Simulation summary

When the Be<sub>Ga</sub>–Ge<sub>Ga</sub> complex in gallium(III) nitride is calculated with HSE, the μ<sub>spin</sub>(q = 0) is 0 μB.
We ran HSE on Cl on O's site next to F on O's site in wurtzite ZnO (space group P63mc) and found that its μ<sub>spin</sub>(q = +2) is 0 μB.
We ran HSE on a vacancy of Si next to interstitial H in 3C-SiC (space group F-43m) (remark: v_Si–H_i can rearrange into a lower defect) and found that its μ<sub>spin</sub>(q = 0) is 1 μB and its μ<sub>spin</sub>(q = -1) is 2 μB.
When Al on Hf's site in monoclinic HfO2 (space group P21/c) is calculated with HSE, the μ<sub>spin</sub>(q = 0) is 1 μB and the μ<sub>spin</sub>(q = -1) is 0 μB.
When the Ge<sub>Al</sub>–Y<sub>Al</sub> complex in alpha-aluminum oxide (space group #167) is calculated with HSE, the μ<sub>spin</sub>(q = +1) is 0 μB and the μ<sub>spin</sub>(q = -1) is 0 μB.
We ran HSE on the Ti<sub>Ga</sub>–V<sub>O</sub> complex in monoclinic gallium(III) oxide and found that its μ<sub>spin</sub>(q = +3) is 0 μB, its μ<sub>spin</sub>(q = +1) is 0 μB and its μ<sub>spin</sub>(q = 0) is 1 μB.
We ran HSE on the Cd<sub>Ga</sub>–S<sub>P</sub> complex in gallium(III) phosphide and found that its μ<sub>spin</sub>(q = 0) is 0 μB.
We ran HSE on N on O's site next to interstitial F in InGaZnO4 (space group P2/m) (an ordered alloy) (remark: N_O–F_i(+2) can rearrange into a lower defect; N_O–F_i can rearrange into a lower defect) and found that its μ<sub>spin</sub>(q = +2) is 0 μB.